Simulation summary

Cr4AlAgS8 (F-43m, no. 216) by DFT (r2SCAN) -> rms vibrational amplitude of silver along a single axis at T = 0 K 0.043 angstrom, rms vibrational amplitude of aluminum along a single axis at T = 0 K 0.050 angstrom, rms vibrational amplitude of chromium along a single axis at T = 0 K 0.042 angstrom, rms vibrational amplitude of sulfur along a single axis at T = 0 K 0.048 angstrom
V3Si2O8 (Pc, no. 7) by r²SCAN+U -> rms vibrational amplitude of vanadium along a single axis at T = 0 K 0.038 angstrom, rms vibrational amplitude of silicon along a single axis at T = 0 K 0.039 angstrom, rms vibrational amplitude of oxygen along a single axis at T = 0 K 0.051 angstrom
usovite-type Cr2CuCaBa2F14 by r²SCAN+U -> rms vibrational amplitude of barium along a single axis at T = 0 K 0.039 angstrom, rms vibrational amplitude of calcium along a single axis at T = 0 K 0.048 angstrom, rms vibrational amplitude of copper along a single axis at T = 0 K 0.043 angstrom, rms vibrational amplitude of chromium along a single axis at T = 0 K 0.040 angstrom, rms vibrational amplitude of fluorine along a single axis at T = 0 K 0.065 angstrom
RuRhBaO6 (P312, no. 149) by DFT (r2SCAN) -> rms vibrational amplitude of barium along a single axis at T = 0 K 0.040 angstrom, rms vibrational amplitude of rhodium along a single axis at T = 0 K 0.033 angstrom, rms vibrational amplitude of ruthenium along a single axis at T = 0 K 0.033 angstrom, rms vibrational amplitude of oxygen along a single axis at T = 0 K 0.059 angstrom
Ag3YS3 (R-3, no. 148) by DFT (r2SCAN) -> rms vibrational amplitude of silver along a single axis at T = 0 K 0.059 angstrom, rms vibrational amplitude of yttrium along a single axis at T = 0 K 0.043 angstrom, rms vibrational amplitude of sulfur along a single axis at T = 0 K 0.056 angstrom
Ba3Fe2PtO9 (P63mc) by r²SCAN+U -> rms vibrational amplitude of barium along a single axis at T = 0 K 0.035 angstrom, rms vibrational amplitude of iron along a single axis at T = 0 K 0.037 angstrom, rms vibrational amplitude of platinum along a single axis at T = 0 K 0.025 angstrom, rms vibrational amplitude of oxygen along a single axis at T = 0 K 0.060 angstrom
Cs2SnN6H12 (P-3, no. 147) by r²SCAN+rVV10 -> rms vibrational amplitude of cesium along a single axis at T = 0 K 0.050 angstrom, rms vibrational amplitude of tin along a single axis at T = 0 K 0.042 angstrom, rms vibrational amplitude of nitrogen along a single axis at T = 0 K 0.072 angstrom, rms vibrational amplitude of hydrogen along a single axis at T = 0 K 0.150 angstrom
Cd4SeS3 (Pmn21) by r²SCAN+rVV10 -> rms vibrational amplitude of cadmium along a single axis at T = 0 K 0.047 angstrom, rms vibrational amplitude of selenium along a single axis at T = 0 K 0.046 angstrom, rms vibrational amplitude of sulfur along a single axis at T = 0 K 0.054 angstrom
CrSrTeO6 (P-31c, no. 163) by DFT (r2SCAN) -> rms vibrational amplitude of strontium along a single axis at T = 0 K 0.042 angstrom, rms vibrational amplitude of chromium along a single axis at T = 0 K 0.038 angstrom, rms vibrational amplitude of tellurium along a single axis at T = 0 K 0.031 angstrom, rms vibrational amplitude of oxygen along a single axis at T = 0 K 0.057 angstrom
Ca5TeSe4 (I4/m) by r²SCAN+rVV10 -> rms vibrational amplitude of calcium along a single axis at T = 0 K 0.052 angstrom, rms vibrational amplitude of tellurium along a single axis at T = 0 K 0.038 angstrom, rms vibrational amplitude of selenium along a single axis at T = 0 K 0.044 angstrom
Zn2MgTeO6 (C2/c, no. 15) by DFT (r2SCAN) -> rms vibrational amplitude of magnesium along a single axis at T = 0 K 0.053 angstrom, rms vibrational amplitude of zinc along a single axis at T = 0 K 0.043 angstrom, rms vibrational amplitude of tellurium along a single axis at T = 0 K 0.030 angstrom, rms vibrational amplitude of oxygen along a single axis at T = 0 K 0.056 angstrom
FeBi2YO6 (R3, no. 146) by r²SCAN+U -> rms vibrational amplitude of yttrium along a single axis at T = 0 K 0.036 angstrom, rms vibrational amplitude of bismuth along a single axis at T = 0 K 0.034 angstrom, rms vibrational amplitude of iron along a single axis at T = 0 K 0.040 angstrom, rms vibrational amplitude of oxygen along a single axis at T = 0 K 0.061 angstrom
SrFe3P3O12 (Imma, no. 74) by r²SCAN+U -> rms vibrational amplitude of strontium along a single axis at T = 0 K 0.043 angstrom, rms vibrational amplitude of iron along a single axis at T = 0 K 0.041 angstrom, rms vibrational amplitude of phosphorus along a single axis at T = 0 K 0.039 angstrom, rms vibrational amplitude of oxygen along a single axis at T = 0 K 0.056 angstrom
MnNaRb2F6 (I4/mmm, no. 139) by r²SCAN+U -> rms vibrational amplitude of rubidium along a single axis at T = 0 K 0.049 angstrom, rms vibrational amplitude of sodium along a single axis at T = 0 K 0.061 angstrom, rms vibrational amplitude of manganese along a single axis at T = 0 K 0.041 angstrom, rms vibrational amplitude of fluorine along a single axis at T = 0 K 0.069 angstrom
NiRhAsO6 (P-31c) by r²SCAN+U -> rms vibrational amplitude of nickel along a single axis at T = 0 K 0.040 angstrom, rms vibrational amplitude of rhodium along a single axis at T = 0 K 0.029 angstrom, rms vibrational amplitude of arsenic along a single axis at T = 0 K 0.034 angstrom, rms vibrational amplitude of oxygen along a single axis at T = 0 K 0.051 angstrom
Ba2YAlO5 (P21/c) by DFT (r2SCAN) -> rms vibrational amplitude of barium along a single axis at T = 0 K 0.038 angstrom, rms vibrational amplitude of yttrium along a single axis at T = 0 K 0.035 angstrom, rms vibrational amplitude of aluminum along a single axis at T = 0 K 0.043 angstrom, rms vibrational amplitude of oxygen along a single axis at T = 0 K 0.063 angstrom
Rb2Cu(H2P2O7)2·2H2O (P-1, no. 2) by DFT (r2SCAN) -> rms vibrational amplitude of rubidium along a single axis at T = 0 K 0.057 angstrom, rms vibrational amplitude of copper along a single axis at T = 0 K 0.047 angstrom, rms vibrational amplitude of hydrogen along a single axis at T = 0 K 0.135 angstrom, rms vibrational amplitude of phosphorus along a single axis at T = 0 K 0.047 angstrom, rms vibrational amplitude of oxygen along a single axis at T = 0 K 0.070 angstrom
Cd4CsP3 (P4/mmm, no. 123) by r²SCAN+rVV10 -> rms vibrational amplitude of cesium along a single axis at T = 0 K 0.051 angstrom, rms vibrational amplitude of cadmium along a single axis at T = 0 K 0.046 angstrom, rms vibrational amplitude of phosphorus along a single axis at T = 0 K 0.055 angstrom
Gd5Y3O12 (I212121) by DFT (r2SCAN) -> rms vibrational amplitude of gadolinium along a single axis at T = 0 K 0.030 angstrom, rms vibrational amplitude of yttrium along a single axis at T = 0 K 0.034 angstrom, rms vibrational amplitude of oxygen along a single axis at T = 0 K 0.055 angstrom
Tb2Cs3Br9 (R-3c, no. 167) by r²SCAN+rVV10 -> rms vibrational amplitude of cesium along a single axis at T = 0 K 0.055 angstrom, rms vibrational amplitude of terbium along a single axis at T = 0 K 0.040 angstrom, rms vibrational amplitude of bromine along a single axis at T = 0 K 0.056 angstrom
Ti2VC2 (C2/m) by DFT (r2SCAN) -> rms vibrational amplitude of titanium along a single axis at T = 0 K 0.037 angstrom, rms vibrational amplitude of vanadium along a single axis at T = 0 K 0.038 angstrom, rms vibrational amplitude of carbon along a single axis at T = 0 K 0.050 angstrom
BaPF7 (P-1, no. 2) by DFT (r2SCAN) -> rms vibrational amplitude of barium along a single axis at T = 0 K 0.041 angstrom, rms vibrational amplitude of phosphorus along a single axis at T = 0 K 0.047 angstrom, rms vibrational amplitude of fluorine along a single axis at T = 0 K 0.069 angstrom
FeCr2O4 (I41/amd) by r²SCAN+U -> rms vibrational amplitude of iron along a single axis at T = 0 K 0.044 angstrom, rms vibrational amplitude of chromium along a single axis at T = 0 K 0.035 angstrom, rms vibrational amplitude of oxygen along a single axis at T = 0 K 0.050 angstrom
SrCuScSe3 (Cmcm) by DFT (r2SCAN) -> rms vibrational amplitude of strontium along a single axis at T = 0 K 0.047 angstrom, rms vibrational amplitude of copper along a single axis at T = 0 K 0.051 angstrom, rms vibrational amplitude of scandium along a single axis at T = 0 K 0.049 angstrom, rms vibrational amplitude of selenium along a single axis at T = 0 K 0.042 angstrom